hybrid DFT (HSE06) gives a Si substitutional on Hf paired with a Ba substitutional on Hf in baddeleyite-type hafnium oxide (remark: the host may rearrange around Ba_Hf–Si_Hf(+1); a lower state of Ba_Hf–Si_Hf(+1) may be missing; the host may rearrange around Ba_Hf(+1); a lower state of Ba_Hf(+1) may be missing) an E_bind (Ba(Hf)⁺¹ + Si(Hf)⁰ -> (Ba(Hf)-Si(Hf))⁺¹, isolated defects minus complex) of 2.05 eV.